First-principles data

| formula | symmetry | method | formation energy [eV/atom] |
|---|---|---|---|
| monoclinic In₄GaPAs₄ | #8 | PET-OMAD-S (machine-learned potential) | -0.22 |